Simulation summary

Within DFT-PBE, DyNiB4 (#65) is found to have a V/N of 10 Å^3/atom.